We ran HSE on the S–vacancy complex ($\mathrm{S_{N}}$–$\mathrm{V_{Ga}}$) in gallium mononitride (net spin 3 μB at charge +1 and 2 μB at charge 0, in a metastable form at charge 0) (remark: the spin is unsure; such values missed their lab check) and found that its spectral width of the emission at T = 0 K (h⁺ capture, initial q = 0) is 0.40 eV.
We ran PBEsol on HSE06 geometries on Rh on Si's site in beta-Si3N4 (space group P63/m) (charge -2, spin 3/2, about Cs symmetry, nucleus: Si with 4 N at 1.64 to 1.76 Å, 3.08 Å from the atom with the most spin, mean of 2 alike) (remark: the isotropic part lacks core polarization) and found that its isotropic hyperfine constant a(²⁹Si) is -5.95 MHz and its ²⁹Si anisotropic hyperfine parameter b (with A∥ = a + 2b) is 0.48 MHz.
When the band of the antisymmetric deformation of CH3 bonded to N (mixed with the umbrella of CH3 bonded to N; 12 modes per cell) at the reacting site after the step B-O-H* + Hf(NMe2)4 → B-O-Hf(NMe2)3* + HNMe2 (earlier: BCl3 binds at O-H and loses Cl as HCl, then H2O replaces the grafted group's Cl with OH, releasing HCl (twice)) on α-cristobalite SiO$_2$(101) with a single-silanol density of 4.9 nm⁻² (1.6 nm² cell) is calculated with r2SCAN+rVV10 (remark: such values missed their lab check in r2SCAN+rVV10; the product may have lower forms), the harmonic wave number of the lowest-energy mode in the band is 1449 1/cm and the harmonic frequency ω of the band's highest-frequency mode is 1510 1/cm.
When Ti on Al's site next to interstitial H in wurtzite AlN (space group P63mc) (charge +1, spin 1/2, about Cs symmetry, nucleus: N with 1 H at 1.03 Å, 3 Al at 1.96 to 1.98 Å and 1 Ti at 2.14 Å, 2.14 Å from the atom with the most spin) is calculated with r2SCAN on HSE06 geometries (remark: this charge is never the stable one; in a test radical the isotropic part was over 25% off the all-electron value), the isotropic hyperfine parameter A$_{iso}$ of ¹⁴N is -0.77 MHz and the ¹⁴N anisotropic hyperfine constant b (A∥ = a + 2b) is 1.07 MHz.
When the recoil ejection of F from the surface of fluorinated m-HfO$_2$(-111) slab with F coverage of 18.3 nm⁻² (kick 25° from the outward normal at a random open azimuth to the F atom, which has 1 F-Hf bond to the surface and is outermost, 1.31 nm² cell at 0 K) is calculated with PBEsol on r2SCAN geometries (remark: not checked against measurements), the unrelaxed binding energy of F (cost of removal as a neutral atom, all atoms fixed) is 7.45 eV.
We ran r2SCAN+rVV10 on single CH$_4$ molecule + free-standing monolayer h-BN with an 16-atom, four-ring pyrene-shaped pore and 10 rim atoms each terminated by one H (the relaxed defect's two sides differ, and one is called the upper) (remark: r2SCAN+rVV10 missed its lab check on the few such cases measured; the top lies outside the opening, and another way may avoid it) and found that its barrier to pass through the sheet from its physisorption well on the way in from above is 0.082 eV.
We ran binary-encounter-Bethe (BEB) theory on G0W0 levels//ωB97X-D3(BJ) on gaseous MoO2Cl (name: chlorodioxomolybdenum) (remark: not checked against measurements) and found that its total ionization cross section at an incident electron energy of 70 eV is 10.5 Å², its total ionization cross section at an incident electron energy of 100 eV is 10.5 Å², its total ionization cross section at an incident electron energy of 200 eV is 8.74 Å², its total ionization cross section at an incident electron energy of 500 eV is 5.32 Å² and its total ionization cross section at an incident electron energy of 1000 eV is 3.28 Å².
When the N–W complex ($\mathrm{N_{O}}$–$\mathrm{W_{In}}$) in bixbyite diindium trioxide (charge +2, C1 symmetry, local vibrational mode: the 4th highest of 6, in a phonon gap) is calculated with r²SCAN (remark: its lab check passed, but had no case like this), the wave number within the harmonic approximation is 279 1/cm and the harmonic vibrational frequency with the defect's ¹⁴N replaced by ¹⁵N is 277 1/cm.